First-principles data

SCAN+rVV10 gives germanium replacing tellurium in TlSe-type In₀.₅Ga₀.₅Te [I4/mcm] (1 in 16) (remark: doubtful: it includes the strain energy of another functional's geometry) a ΔE_sub of 1.70 eV.

LDA predicts that gold replacing aluminum in Co₂AlSi₂ [P3̄m1] (1 in 6) (remark: doubtful: it includes the strain energy of another functional's geometry) has a ΔE_sub of 2.41 eV.